Crystal, Space group, Theory, Result
MgGeN2, "I-42d, No. 122", r2SCAN meta-GGA, nearest neighbours (Ge–N) 1.87 Å; nearest neighbours (Mg–N) 2.08 Å
SrNiC2, "Amm2, No. 38", r2SCAN meta-GGA, nearest neighbours (C–C) 1.33 Å; nearest neighbours (Ni–C) 1.99 Å; nearest neighbours (Sr–C) 2.82 Å
LaYO2(O2), "Cm, No. 8", r2SCAN meta-GGA, nearest neighbours (O–O) 1.49 Å; nearest neighbours (Y–O) 2.27 Å; nearest neighbours (La–O) 2.36 Å
Ag2HgGeO4, "Fmm2, No. 42", r2SCAN meta-GGA, nearest neighbours (Ge–O) 1.75 Å; nearest neighbours (Hg–O) 2.15 Å; nearest neighbours (Ag–O) 2.32 Å
Ag6ZnF12, "R-3, No. 148", r2SCAN meta-GGA, nearest neighbours (Zn–F) 2.01 Å; nearest neighbours (Ag–F) 2.16 Å